Calculated properties

Crystal & Symmetry & Functional & Result \\
\hline
Cu₂GaAsSe₄ & #121 & r2SCAN meta-GGA & ΔEf -0.26 eV/atom \\
Sr₃In(BO₃)₃ & #148 & r2SCAN meta-GGA & B NQCC (absolute value) 2.67 MHz; max. NQR freq. (B) 1.34 MHz \\
Mn₃SnCl₈ & #166 & HSE06 hybrid DFT & calculated energy gap 3.99 eV \\
K₂CeAs₂O₆ & #164 & r2SCAN meta-GGA & electric field gradient Vzz at K 0.80 ×10²¹ V/m²; EFG asymmetry (K) 0.01; K NQCC (absolute value) 1.16 MHz; max. NQR freq. (K) 0.580 MHz; electric field gradient Vzz at Ce 6.54 ×10²¹ V/m²; EFG asymmetry (Ce) 0.00 \\